Calculated properties

crystal & symmetry & case & method & remark & energy of formation [eV per atom] & measured \\
\hline
CdCl2 & - & sheet & PBE & - & -1.19 & - \\
W$_3$MoO$_{12}$ & Cmmm, no. 65 & - & PBEsol & doubtful: it includes the strain energy of another functional's geometry & -2.10 & - \\
HfTi7Si7Ge & Pm & - & TPSS & doubtful: it includes the strain energy of another functional's geometry & -0.81 & - \\
TaAs & P-6m2 & - & PBEsol & - & -0.60 & - \\
CdHF & F$\bar{4}$3m, no. 216 & - & PBE & - & -0.82 & - \\
Cd$_3$MgS$_3$Se & R3m, no. 160 & - & r²SCAN & - & -0.98 & - \\
LiAsO3 & R-3c & - & LDA & doubtful: it includes the strain energy of another functional's geometry & -1.58 & - \\
K$_2$ClBr & R$\bar{3}$m, no. 166 & - & PBEsol & - & -1.91 & - \\
Ni$_9$GaAl$_2$ & P4/mmm, no. 123 & - & SevenNet-l3i5 (machine-learned potential) & - & -0.41 & - \\
MoCrO$_6$ & Pm, no. 6 & - & r2SCAN+rVV10 & - & -1.83 & - \\
V$_2$AlO$_5$ & Cmcm, no. 63 & - & PBE+U & - & -2.76 & - \\
Mg$_7$ZnSe$_6$Te$_2$ & Amm2, no. 38 & - & PET-OMat-S (machine-learned potential) & - & -1.07 & - \\
hexagonal barium zirconium selenide & P6$_3$/mmc, no. 194 & - & PET-OMAD-S (machine-learned potential) & - & -1.62 & - \\
Li2SeO3 & Cc & - & r²SCAN & doubtful: it includes the strain energy of another functional's geometry & -1.65 & Li2SeO3 (phase not stated): formation enthalpy = -1031.8 kJ/mol, or -1.7823 eV/atom (298 K, solution calorimetry) \\
aluminium nitride & - & - & PBEsol & - & -1.45 & formation enthalpy = -318 kJ/mol (hexagonal, 298 K) \\
Hf$_2$TiMoSi$_4$ & Pmmm, no. 47 & - & PBE & - & -0.35 & - \\
Si$_4$GeC$_3$ & P$\bar{4}$3m, no. 215 & - & revTPSS & doubtful: it includes the strain energy of another functional's geometry & 0.15 & - \\
GaAlNSb & Pmm2, no. 25 & - & PBEsol & - & -0.18 & - \\
Al$_3$P$_2$As & Cm, no. 8 & - & r2SCAN+D3(BJ) & doubtful: it includes the strain energy of another functional's geometry & -0.68 & - \\
CaZrSb$_2$Si$_2$ & Imm2, no. 44 & - & PBE & - & -0.18 & - \\
Sc5AlN6 & P2/m & - & SevenNet-l3i5+D3(BJ) (machine-learned potential) & - & -1.94 & - \\
HfNb$_7$N$_8$ & P2/m, no. 10 & - & LDA & - & -1.75 & - \\
Rb3CrF6 & I4/mmm & - & PBEsol & - & -2.73 & - \\
silver indium disulfide & P3m1, no. 156 & - & PBEsol & - & -0.35 & - \\
dimagnesium silicate & P$\bar{3}$m1, no. 164 & - & RPBE & doubtful: it includes the strain energy of another functional's geometry & -2.28 & Mg2SiO4 (Pnma): formation enthalpy = -2174 kJ/mol (298 K) \\
Sr$_2$ZrTiO$_6$ & Pmm2, no. 25 & - & r2SCAN+rVV10 & doubtful: it includes the strain energy of another functional's geometry & -3.58 & - \\
VPd2Te4Se2 & P3m1 & - & PBE+D3(BJ) & - & -0.28 & - \\
Li$_2$RuAl & F$\bar{4}$3m, no. 216 & - & PBEsol & - & -0.11 & - \\
Ga$_8$As$_5$Sb$_3$ & Cm, no. 8 & - & PBE & - & -0.25 & - \\
NbBiAs2Cl2 & #187 & - & PBE+D3(BJ) & - & -0.22 & - \\
WMoS$_2$Te$_2$ & Pm, no. 6 & - & PBE+D3(BJ) & - & -0.50 & - \\
ZrHfSi$_2$ & Pmmn, no. 59 & - & PBEsol & - & -0.59 & - \\